DFT results

r²SCAN gives a RuRe2O6(001) slab [P42/mnm] a surface energy of 1.4 J/m².